| compound | symmetry | method | remark | resistivity ρ at 300 K [micro-ohm cm] |
|---|---|---|---|---|
| Mg4RhAg intermetallic | P4/mmm, tetragonal | DFT (PBEsol) | - | 6.5 |
| yttrium rhodium platinum boride YRh2PtB | P4/mmm, tetragonal | DFT (PBEsol) | doubtful | 14.0 |